DFT results

Crystal  Symmetry  System  Functional  Bulk elastic modulus [GPa]  lab value
AgPtCuAl  P4/mmm  1 + 1 superlattice  PET-OMAD-S (machine-learned potential)  146  -
ordered Sn0.25Si0.375Ge0.375  P21, no. 4  superlattice with a 2 + 2 repeat  GFN1-xTB (tight binding)  74  -
Mo2S2TeSe  R3m  1 + 1 superlattice  DFT (LDA)  62  -
Fe4NiPtB6  C2/m, no. 12  superlattice with a 2 + 2 repeat  MACE-MPA-0 (machine-learned potential)  247  -
MnCoNi  I4mm, no. 107  -  MEAM (force field)  179  -
AlInB4P4As2  P-4m2  1 + 1 superlattice  SevenNet-0 (machine-learned potential)  102  -
InGaPAs  P-4m2  2 + 2 superlattice  DFT-PBEsol  68  -
MgZnHgTe3  Imm2  -  PET-OMAD-S (machine-learned potential)  41  -
B2 potassium chloride  Pm-3m, no. 221  -  DFT (LDA)  29  bulk modulus = 22.2 GPa (CsCl structure, high-pressure phase, equation-of-state fit extrapolated to zero pressure, high-pressure X-ray diffraction)
In3GaTe2S2  P3m1, no. 156  -  MACE-MPA-0+D3(BJ) (machine-learned potential)  25  -
Cd2ZnSe2Te  Imm2  -  SevenNet-0 (machine-learned potential)  43  -
ZrHf2PdSi4  Pm, no. 6  -  PET-OMat-S (machine-learned potential)  123  -
Ag2GaAlS4  I-4, no. 82  -  PET-OMAD-S (machine-learned potential)  70  -
Mg3Sb2P4  P-43m  -  PET-OMAD-S (machine-learned potential)  53  -
SnGe3Te2Se2  Cm, no. 8  superlattice with a 4 + 4 repeat  PET-OMat-S (machine-learned potential)  29  -
L10 NiPd  P4/mmm, no. 123  superlattice with a 1 + 1 repeat  MEAM (force field)  188  -
Mg2SnSiO6  R3, no. 146  -  rigid-ion Morse (force field)  209  -
CoNiAg2Cu4  P4/nmm, no. 129  superlattice with a 2 + 2 repeat  EAM (force field)  118  -
PbSiSn2  R3m, no. 160  -  PET-OMAD-S (machine-learned potential)  42  -
ScAlIn2N4  P2/c, no. 13  superlattice with a 2 + 2 repeat  DFT-PBE  186  -
TaVNb2As2P2  Pmm2, no. 25  superlattice with a 1 + 1 repeat  PET-OMAD-S (machine-learned potential)  172  -
PdPtGeSi  P21, no. 4  superlattice with a 2 + 2 repeat  MACE-MPA-0 (machine-learned potential)  144  -
Hf6AlSn  Pm-3, no. 200  -  PET-OMat-S (machine-learned potential)  106  -
Sc2In2AlGaN6  Cm, no. 8  superlattice with a 1 + 1 repeat  PET-OMat-S (machine-learned potential)  142  -
RuRhNi2  P3m1, no. 156  -  PET-OMat-S (machine-learned potential)  228  -
Ca2SrMgSi2  Pmc21, no. 26  superlattice with a 1 + 1 repeat  PET-OMat-S+D3(BJ) (machine-learned potential)  39  -
MgGeAsP  I212121, no. 24  superlattice with a 1 + 1 repeat  MACE-MPA-0 (machine-learned potential)  64  -
Ir2Au3  Immm, no. 71  -  MACE-MPA-0 (machine-learned potential)  185  -
B2 LiMg  Pm-3m  -  DFT-PBEsol  26  -
GaAlBiSb  P3m1, no. 156  superlattice with a 1 + 1 repeat  DFT-PBEsol  47  -
Ni2SnBi  P-6m2, no. 187  superlattice with a 1 + 1 repeat  DFT-PBEsol  117  -
LiTi2O3  P-3m1  -  SevenNet-l3i5 (machine-learned potential)  134  -